Simulation summary

alpha-alumina, As dopant on an Al site (As(Al)), total magnetization (μB): 0 for q = +2, 1 for q = +1 by HSE06 (remark: one charge is never the lowest (negative U); such energies were too low in their lab check) → photon energy of vertical emission on electron capture at charge +2, if radiative 2.00 eV, vertical defect-to-conduction-band transition energy, initial charge +1 6.04 eV, Eem^vert (h⁺ capture, initial q = +1) 2.07 eV, Franck-Condon photoionization energy for hole release from charge +2 6.11 eV
HfO2 (space group Pca21), Al on Hf's site, net spin 2 μB at charge +1 and 1 μB at charge 0 by r²SCAN (remark: the same atoms are lower as another defect; one charge would lose its carrier to a band; such energies were too low in their lab check) → photon energy of vertical emission on electron capture at charge +1, if radiative 4.12 eV, Franck-Condon photoionization energy for hole release from charge +1 0.82 eV
hexagonal lanthanum oxide (space group P-3m1), Cu dopant on a La site (Cu(La)), total magnetization (μB): 1 for q = -1, 0 for q = -2 by DD-r²SCAN (remark: it has rearranged away from the named sites; the host also self-traps holes; such values missed their lab check) → Eem^vert (h⁺ capture, initial q = -2) 1.43 eV, Franck-Condon photoionization energy for hole release from charge -1 5.28 eV
w-aluminum nitride, Mg dopant on an Al site paired with an Al vacancy defect (Mg(Al)–Vac(Al)), net spin moment: 2 μB for charge +2, 1 μB for charge +1, metastable defect configuration for charge +1 by HISS (remark: the same atoms are lower as another defect; one charge is never the lowest (negative U); such values missed their lab check) → photon energy of vertical emission on electron capture at charge +2, if radiative 4.37 eV, Franck-Condon photoionization energy for hole release from charge +2 2.25 eV
monoclinic ZrO2 (space group P21/c), Au on Zr's site, net spin 1 μB at charge -2 and 0 μB at charge -3, in a metastable form at charge -3 by r²SCAN (remark: the host also self-traps holes; such energies were too low in their lab check) → Eem^vert (h⁺ capture, initial q = -3) 1.60 eV, Franck-Condon photoionization energy for hole release from charge -2 4.13 eV
beta-Ga2O3 (space group C2/m), K on Ga's site, on the Ga site with 6 O neighbours at a mean 2.00 Å, net spin 1 μB at charge -1 and 0 μB at charge -2 by HSE06 (remark: one charge is never the lowest (negative U); the host also self-traps holes; such energies were too low in their lab check) → Eem^vert (h⁺ capture, initial q = -2) 0.59 eV, Franck-Condon photoionization energy for hole release from charge -1 2.90 eV
4H-silicon carbide, N dopant on a C site paired with a Si vacancy defect (N(C)–Vac(Si)), C_h–Si_k site pair, total magnetization 2 μ_B (q = -1) and 1 μ_B (q = -2) by r²SCAN (remark: such energies were too low in their lab check) → photon energy of vertical emission on electron capture at charge -1, if radiative 0.39 eV, vertical defect-to-conduction-band transition energy, initial charge -2 0.94 eV, Eem^vert (h⁺ capture, initial q = -2) 1.66 eV, Franck-Condon photoionization energy for hole release from charge -1 2.22 eV
diamond cubic silicon, substitutional Al paired with substitutional Pt (Al(Si)–Pt(Si)), total magnetization (μB): 1 for q = 0, 0 for q = -1 by HISS (remark: the spin is unsure; such values missed their lab check) → photon energy of vertical emission on electron capture at charge 0, if radiative 0.45 eV, vertical defect-to-conduction-band transition energy, initial charge -1 0.83 eV, Eem^vert (h⁺ capture, initial q = -1) 0.59 eV, Franck-Condon photoionization energy for hole release from charge 0 0.97 eV
HfSiO4 (space group I41/amd), Si on Hf's site, net spin 1 μB at charge -1 and 0 μB at charge -2 by HISS (remark: such values missed their lab check) → photon energy of vertical emission on electron capture at charge -1, if radiative 0.32 eV, vertical defect-to-conduction-band transition energy, initial charge -2 3.67 eV, Eem^vert (h⁺ capture, initial q = -2) 4.54 eV, Franck-Condon photoionization energy for hole release from charge -1 7.89 eV
wurtzite beryllium oxide (space group P6_3mc), F dopant on an O site (F(O)), total magnetization (μB): 1 for q = 0, 0 for q = -1 by DD-r²SCAN (remark: one charge is never the lowest (negative U); such values missed their lab check) → photon energy of vertical emission on electron capture at charge 0, if radiative 0.62 eV, vertical defect-to-conduction-band transition energy, initial charge -1 5.54 eV, Eem^vert (h⁺ capture, initial q = -1) 6.18 eV, Franck-Condon photoionization energy for hole release from charge 0 11.09 eV
InGaZnO4 (IGZO) (space group P2/m), Mg dopant on a Zn site paired with a Zn vacancy defect (Mg(Zn)–Vac(Zn)), ordered cations, spin moment of 1 μB in the -1 charge state and 0 μB in the -2 charge state by HISS (remark: one charge is never the lowest (negative U); such values missed their lab check) → photon energy of vertical emission on electron capture at charge -1, if radiative 0.72 eV, vertical defect-to-conduction-band transition energy, initial charge -2 3.72 eV, Eem^vert (h⁺ capture, initial q = -2) 0.33 eV, Franck-Condon photoionization energy for hole release from charge -1 3.32 eV
beta-silicon nitride, C dopant on a Si site paired with a C dopant on a Si site (C(Si)–C(Si)), net spin moment: 0 μB for charge 0, 1 μB for charge -1, metastable defect configuration for charge -1 by HISS (remark: one charge is never the lowest (negative U); the pair isn't bound at some charges; such values missed their lab check) → photon energy of vertical emission on electron capture at charge 0, if radiative 1.53 eV, vertical defect-to-conduction-band transition energy, initial charge -1 3.57 eV, Eem^vert (h⁺ capture, initial q = -1) 3.05 eV, Franck-Condon photoionization energy for hole release from charge 0 5.09 eV